- W (space group Im-3m), La substituting for W, 1 in 32: DFT-r2SCAN DOS within ~0.4 eV of EF 0.440 states/eV per atom